Calculated properties

gas-phase dissociative electron attachment e⁻ + Si(CH2SiMe3)Cl3 → Si(CH2SiMe3)Cl2 + Cl⁻ by PBE0-D3(BJ)//ωB97X-D3(BJ) (remark: not checked against measurements) → thermochemical threshold energy at 0 K 1.14 eV
the gas-phase dissociative ionization e⁻ + MoF2 → MoF⁺ + F + 2 e⁻ by B2GP-PLYP-D3(BJ)//ωB97X-D3(BJ) (remark: not checked against measurements) → thermochemical threshold energy at 0 K 13.18 eV
e + Al(OH)3 → OH + Al(OH)2+ + 2e (dissociative ionization, gas phase) by PBE0-D3(BJ)//ωB97X-D3(BJ) (remark: not checked against measurements; a structure keeps a stray imaginary mode) → thermochemical threshold energy at 0 K 12.65 eV
gas-phase ion-pair formation e⁻ + SnMe2Br2 → SnMeBr2⁻ + CH3⁺ + e⁻ by PBE0-D3(BJ)//ωB97X-D3(BJ) (remark: not checked against measurements) → thermochemical threshold energy at 0 K 9.67 eV
gas-phase dissociative ionization e⁻ + N2 → N⁺ + N + 2 e⁻, parent molecule: nitrogen by CCSD(T)//ωB97X-D3(BJ) → thermochemical threshold energy at 0 K 24.06 eV
the gas-phase dissociative ionization e⁻ + GeH(SiH3) → GeH + SiH3⁺ + 2 e⁻ by PBE0-D3(BJ)//ωB97X-D3(BJ) (remark: not checked against measurements) → thermochemical threshold energy at 0 K 10.63 eV
gas-phase dissociative electron attachment e⁻ + GeCl3(NHMe) → GeCl3 + NHMe⁻ by r2SCAN-D4//ωB97X-D3(BJ) (remark: not checked against measurements) → thermochemical threshold energy at 0 K 2.75 eV
gas-phase dissociative electron attachment e⁻ + SiMe2Br → SiMe2⁻ + Br by PBE0-D3(BJ)//ωB97X-D3(BJ) (remark: not checked against measurements) → thermochemical threshold energy at 0 K 2.76 eV
the gas-phase dissociative ionization e⁻ + GeMe2Et → GeMeEt + CH3⁺ + 2 e⁻ by ωB97M-V//ωB97X-D3(BJ) (remark: not checked against measurements) → thermochemical threshold energy at 0 K 11.75 eV
gas-phase ion-pair formation e⁻ + Ir(EtCp)(C2H4)2 → Ir(C2H4)2⁺ + EtCp⁻ + e⁻ by B2GP-PLYP-D3(BJ)//ωB97X-D3(BJ) (remark: not checked against measurements; a ground state's spin is unsure) → thermochemical threshold energy at 0 K 9.80 eV
the gas-phase dissociative ionization e⁻ + GaMe(hfac) → Ga(hfac) + CH3⁺ + 2 e⁻, hfac: hexafluoroacetylacetonato by B2GP-PLYP-D3(BJ)//ωB97X-D3(BJ) (remark: not checked against measurements) → thermochemical threshold energy at 0 K 11.10 eV
gas-phase dissociative ionization e⁻ + AlMe2(OPh) → AlMe(OPh)⁺ (rearranged) + CH3 + 2 e⁻ by B2GP-PLYP-D3(BJ)//ωB97X-D3(BJ) (remark: not checked against measurements) → thermochemical threshold energy at 0 K 9.84 eV